First-principles data

## Ag3SbO4 in P-43n, No. 218, -2% uniaxial strain along [110]
HSE12 results
remark: doubtful
calculated direct gap E_g,dir: 1.301 eV

## BaSr3O4 in Pm-3m, at 8 GPa
PBEsol results
calculated direct gap E_g,dir: 2.012 eV